Calculated properties

We ran r2SCAN+rVV10 on Rb3K3Te2S4 [P-62m] and found that its zz component of the Rb electric-field-gradient tensor in its principal axis system is 1.82 ×10²¹ V/m², its η$_{Q}$(Rb) is 0.96, its abs(C$_{Q}$) for Rb is 5.87 MHz, its highest Rb NQR frequency is 3.36 MHz, its zz component of the K electric-field-gradient tensor in its principal axis system is -1.02 ×10²¹ V/m² and its η$_{Q}$(K) is 0.20.
When Ba2Pd6ZnBi [C2/m] is calculated with DFT (r2SCAN), the zz component of the Ba electric-field-gradient tensor in its principal axis system is 1.49 ×10²¹ V/m², the η$_{Q}$(Ba) is 0.23, the abs(C$_{Q}$) for Ba is 8.53 MHz, the highest Ba NQR frequency is 4.30 MHz, the zz component of the Zn electric-field-gradient tensor in its principal axis system is -10.8 ×10²¹ V/m² and the η$_{Q}$(Zn) is 0.13.
We ran DFT (r2SCAN) on K3Zn2HF6 [I4/mmm] and found that its zz component of the Zn electric-field-gradient tensor in its principal axis system is -4.90 ×10²¹ V/m², its η$_{Q}$(Zn) is 0.00, its abs(C$_{Q}$) for Zn is 14.4 MHz, its highest Zn NQR frequency is 4.33 MHz, its zz component of the H electric-field-gradient tensor in its principal axis system is 0.99 ×10²¹ V/m² and its η$_{Q}$(H) is 0.00.
When InIrMg [Pmmm, no. 47] is calculated with DFT (r2SCAN), the zz component of the Mg electric-field-gradient tensor in its principal axis system is 3.76 ×10²¹ V/m², the η$_{Q}$(Mg) is 0.67, the abs(C$_{Q}$) for Mg is 18.1 MHz, the highest Mg NQR frequency is 5.07 MHz, the zz component of the In electric-field-gradient tensor in its principal axis system is 31.0 ×10²¹ V/m² and the η$_{Q}$(In) is 0.75.
We ran DFT (r2SCAN) on Hf3TiAl8 [R3m] and found that its zz component of the Ti electric-field-gradient tensor in its principal axis system is -0.05 ×10²¹ V/m², its η$_{Q}$(Ti) is 0.00, its abs(C$_{Q}$) for Ti is 0.300 MHz and its highest Ti NQR frequency is 0.064 MHz.
We ran DFT (r2SCAN) on Ag$_{2}$Y$_{3}$Ge$_{4}$ [C2/m, no. 12] and found that its zz component of the Ag electric-field-gradient tensor in its principal axis system is 10.9 ×10²¹ V/m² and its η$_{Q}$(Ag) is 0.03.
We ran DFT (r2SCAN) on SnTl$_{2}$K$_{2}$O$_{6}$ [C2/m, no. 12] and found that its zz component of the Sn electric-field-gradient tensor in its principal axis system is 4.94 ×10²¹ V/m² and its η$_{Q}$(Sn) is 0.08.
We ran DFT (r2SCAN) on MgSiAsP [I2$_{1}$2$_{1}$2$_{1}$, no. 24] and found that its zz component of the As electric-field-gradient tensor in its principal axis system is -16.6 ×10²¹ V/m², its η$_{Q}$(As) is 0.90, its abs(C$_{Q}$) for As is 125 MHz, its highest As NQR frequency is 70.4 MHz, its zz component of the P electric-field-gradient tensor in its principal axis system is -7.03 ×10²¹ V/m² and its η$_{Q}$(P) is 0.86.
We ran DFT (r2SCAN) on Au$_{3}$Ba$_{2}$P [Pmm2, no. 25] and found that its zz component of the P electric-field-gradient tensor in its principal axis system is -7.97 ×10²¹ V/m² and its η$_{Q}$(P) is 0.09.
When potassium hexachlorocadmate [R$\bar{3}$c, no. 167] is calculated with r2SCAN+rVV10, the zz component of the Cd electric-field-gradient tensor in its principal axis system is -0.083 ×10²¹ V/m², the η$_{Q}$(Cd) is 0.00, the zz component of the Cl electric-field-gradient tensor in its principal axis system is 6.03 ×10²¹ V/m², the η$_{Q}$(Cl) is 0.22, the abs(C$_{Q}$) for Cl is 11.9 MHz and the highest Cl NQR frequency is 6.00 MHz.
When Ca3ZnSc3S8 [R-3m] is calculated with DFT (r2SCAN), the zz component of the Ca electric-field-gradient tensor in its principal axis system is -0.84 ×10²¹ V/m², the η$_{Q}$(Ca) is 0.88, the abs(C$_{Q}$) for Ca is 0.834 MHz, the highest Ca NQR frequency is 0.164 MHz, the zz component of the Zn electric-field-gradient tensor in its principal axis system is 0.22 ×10²¹ V/m² and the η$_{Q}$(Zn) is 0.00.
When AlNbMn$_{2}$ [P4/mmm, no. 123] is calculated with DFT (r2SCAN), the zz component of the Mn electric-field-gradient tensor in its principal axis system is -2.36 ×10²¹ V/m², the η$_{Q}$(Mn) is 0.47, the abs(C$_{Q}$) for Mn is 18.8 MHz, the highest Mn NQR frequency is 5.43 MHz, the zz component of the Nb electric-field-gradient tensor in its principal axis system is -1.98 ×10²¹ V/m² and the η$_{Q}$(Nb) is 0.00.
When AlTl$_{2}$NaBr$_{6}$ [P$\bar{3}$m1, no. 164] is calculated with r2SCAN+rVV10, the zz component of the Na electric-field-gradient tensor in its principal axis system is -0.35 ×10²¹ V/m², the η$_{Q}$(Na) is 0.00, the abs(C$_{Q}$) for Na is 0.891 MHz, the highest Na NQR frequency is 0.446 MHz, the zz component of the Tl electric-field-gradient tensor in its principal axis system is -0.68 ×10²¹ V/m² and the η$_{Q}$(Tl) is 0.00.
We ran DFT (r2SCAN) on Rb2EuP4O12 [I-4] and found that its zz component of the Rb electric-field-gradient tensor in its principal axis system is -5.14 ×10²¹ V/m², its η$_{Q}$(Rb) is 0.27, its abs(C$_{Q}$) for Rb is 16.6 MHz, its highest Rb NQR frequency is 8.40 MHz, its zz component of the Eu electric-field-gradient tensor in its principal axis system is -2.47 ×10²¹ V/m² and its η$_{Q}$(Eu) is 0.00.
We ran DFT (r2SCAN) on monoclinic double perovskite barium neodymium niobate [C2/m, no. 12] and found that its zz component of the Ba electric-field-gradient tensor in its principal axis system is -5.45 ×10²¹ V/m², its η$_{Q}$(Ba) is 0.66, its abs(C$_{Q}$) for Ba is 31.1 MHz, its highest Ba NQR frequency is 16.6 MHz, its zz component of the Nb electric-field-gradient tensor in its principal axis system is 0.73 ×10²¹ V/m² and its η$_{Q}$(Nb) is 0.90.
When Y$_{6}$AsSe$_{5}$ [C2/m, no. 12] is calculated with DFT (r2SCAN), the zz component of the As electric-field-gradient tensor in its principal axis system is 0.34 ×10²¹ V/m², the η$_{Q}$(As) is 0.22, the abs(C$_{Q}$) for As is 2.54 MHz and the highest As NQR frequency is 1.28 MHz.
We ran DFT (r2SCAN) on LiZn(SO4)F [Pnma] and found that its zz component of the F electric-field-gradient tensor in its principal axis system is 6.62 ×10²¹ V/m² and its η$_{Q}$(F) is 0.26.
When delafossite silver chromite [R$\bar{3}$m, no. 166] is calculated with r2SCAN+U, the zz component of the Ag electric-field-gradient tensor in its principal axis system is -17.4 ×10²¹ V/m², the η$_{Q}$(Ag) is 0.00, the zz component of the Cr electric-field-gradient tensor in its principal axis system is 2.20 ×10²¹ V/m², the η$_{Q}$(Cr) is 0.00, the abs(C$_{Q}$) for Cr is 7.97 MHz and the highest Cr NQR frequency is 3.98 MHz.
When AgTl$_{2}$ICl$_{4}$ [P2/m, no. 10] is calculated with r2SCAN+rVV10, the zz component of the Ag electric-field-gradient tensor in its principal axis system is -17.9 ×10²¹ V/m², the η$_{Q}$(Ag) is 0.09, the zz component of the I electric-field-gradient tensor in its principal axis system is 175 ×10²¹ V/m², the η$_{Q}$(I) is 0.03, the abs(C$_{Q}$) for I is 2919 MHz and the highest I NQR frequency is 876 MHz.
We ran DFT (r2SCAN) on Sn$_{6}$Nb$_{6}$Sc [P6/mmm, no. 191] and found that its zz component of the Sc electric-field-gradient tensor in its principal axis system is -1.98 ×10²¹ V/m², its η$_{Q}$(Sc) is 0.00, its abs(C$_{Q}$) for Sc is 10.5 MHz, its highest Sc NQR frequency is 2.25 MHz, its zz component of the Nb electric-field-gradient tensor in its principal axis system is -11.8 ×10²¹ V/m² and its η$_{Q}$(Nb) is 0.88.
We ran r2SCAN+rVV10 on Bi$_{4}$ZrScCa$_{2}$ [P2/m, no. 10] and found that its zz component of the Sc electric-field-gradient tensor in its principal axis system is -0.70 ×10²¹ V/m², its η$_{Q}$(Sc) is 0.56, its abs(C$_{Q}$) for Sc is 3.71 MHz, its highest Sc NQR frequency is 0.769 MHz, its zz component of the Zr electric-field-gradient tensor in its principal axis system is -1.50 ×10²¹ V/m² and its η$_{Q}$(Zr) is 0.97.
When Ga$_{2}$PdHf [Cmcm, no. 63] is calculated with DFT (r2SCAN), the zz component of the Hf electric-field-gradient tensor in its principal axis system is -3.20 ×10²¹ V/m², the η$_{Q}$(Hf) is 0.28, the abs(C$_{Q}$) for Hf is 261 MHz, the highest Hf NQR frequency is 55.5 MHz, the zz component of the Pd electric-field-gradient tensor in its principal axis system is 4.61 ×10²¹ V/m² and the η$_{Q}$(Pd) is 0.26.
When V$_{6}$GeSb [Pm$\bar{3}$, no. 200] is calculated with DFT (r2SCAN), the zz component of the V electric-field-gradient tensor in its principal axis system is 1.22 ×10²¹ V/m², the η$_{Q}$(V) is 0.23, the abs(C$_{Q}$) for V is 1.54 MHz, the highest V NQR frequency is 0.328 MHz, the zz component of the Ge electric-field-gradient tensor in its principal axis system is 0.00 ×10²¹ V/m² and the zz component of the Sb electric-field-gradient tensor in its principal axis system is 0.00 ×10²¹ V/m².
When RhAgK$_{2}$Br$_{6}$ [P$\bar{3}$m1, no. 164] is calculated with r2SCAN+rVV10, the zz component of the Rh electric-field-gradient tensor in its principal axis system is 1.71 ×10²¹ V/m², the η$_{Q}$(Rh) is 0.00, the zz component of the Br electric-field-gradient tensor in its principal axis system is 34.2 ×10²¹ V/m², the η$_{Q}$(Br) is 0.29, the abs(C$_{Q}$) for Br is 255 MHz and the highest Br NQR frequency is 129 MHz.
When C$_{7}$H$_{12}$Cl$_{3}$CuNO [P$\bar{1}$, no. 2] is calculated with r2SCAN+rVV10, the zz component of the N electric-field-gradient tensor in its principal axis system is 1.93 ×10²¹ V/m², the η$_{Q}$(N) is 0.62, the abs(C$_{Q}$) for N is 0.954 MHz, the highest N NQR frequency is 0.862 MHz, the zz component of the Cu electric-field-gradient tensor in its principal axis system is -12.7 ×10²¹ V/m² and the η$_{Q}$(Cu) is 0.56.
We ran r2SCAN+U on CoTl$_{2}$Na$_{2}$F$_{6}$ [C2/m, no. 12] and found that its zz component of the Co electric-field-gradient tensor in its principal axis system is 9.12 ×10²¹ V/m², its η$_{Q}$(Co) is 0.31, its abs(C$_{Q}$) for Co is 92.6 MHz and its highest Co NQR frequency is 19.7 MHz.
We ran DFT (r2SCAN) on ammonium dihydrogen arsenate [I$\bar{4}$2d, no. 122] and found that its zz component of the N electric-field-gradient tensor in its principal axis system is 0.027 ×10²¹ V/m², its η$_{Q}$(N) is 0.00, its abs(C$_{Q}$) for N is 0.013 MHz, its highest N NQR frequency is 0.010 MHz, its zz component of the As electric-field-gradient tensor in its principal axis system is 0.99 ×10²¹ V/m² and its η$_{Q}$(As) is 0.00.
We ran DFT (r2SCAN) on Zn2GaPN4 [I-4] and found that its zz component of the N electric-field-gradient tensor in its principal axis system is 3.55 ×10²¹ V/m², its η$_{Q}$(N) is 0.44, its abs(C$_{Q}$) for N is 1.76 MHz and its highest N NQR frequency is 1.51 MHz.
We ran DFT (r2SCAN) on TaFeGa [Imma] and found that its zz component of the Ta electric-field-gradient tensor in its principal axis system is 8.51 ×10²¹ V/m², its η$_{Q}$(Ta) is 0.54, its abs(C$_{Q}$) for Ta is 652 MHz, its highest Ta NQR frequency is 136 MHz, its zz component of the Fe electric-field-gradient tensor in its principal axis system is -3.14 ×10²¹ V/m² and its η$_{Q}$(Fe) is 0.14.
We ran r2SCAN+rVV10 on BiTm$_{2}$Rb$_{3}$S$_{6}$ [C2/m, no. 12] and found that its zz component of the Bi electric-field-gradient tensor in its principal axis system is -5.42 ×10²¹ V/m², its η$_{Q}$(Bi) is 0.05, its abs(C$_{Q}$) for Bi is 55.3 MHz and its highest Bi NQR frequency is 9.22 MHz.
When AuTa$_{3}$N [Cmcm, no. 63] is calculated with DFT (r2SCAN), the zz component of the N electric-field-gradient tensor in its principal axis system is 0.86 ×10²¹ V/m², the η$_{Q}$(N) is 0.03, the abs(C$_{Q}$) for N is 0.426 MHz and the highest N NQR frequency is 0.323 MHz.
When SnPdBiO$_{6}$ [P$\bar{3}$1c, no. 163] is calculated with DFT (r2SCAN), the zz component of the Bi electric-field-gradient tensor in its principal axis system is -6.67 ×10²¹ V/m², the η$_{Q}$(Bi) is 0.00, the abs(C$_{Q}$) for Bi is 68.1 MHz, the highest Bi NQR frequency is 11.3 MHz, the zz component of the Sn electric-field-gradient tensor in its principal axis system is 5.52 ×10²¹ V/m² and the η$_{Q}$(Sn) is 0.00.